Calculated properties

formula & space group & case & functional & remark & ΔE$_f$ [eV] \\
\hline
ordered Hf$_{0.5}$Zr$_{0.5}$O$_2$ & No. 115 & neutral vacancy on the Hf sublattice (VHf), 24-atom simulation cell, with respect to the elemental phases & DFT (PBE) & doubtful: it includes the strain energy of another functional's geometry & 15.99 \\
corundum-type In2O3 & R-3c & neutral O vacancy, 40-atom cell, O-rich & revPBE+D3(BJ) & doubtful: it includes the strain energy of another functional's geometry & 3.54 \\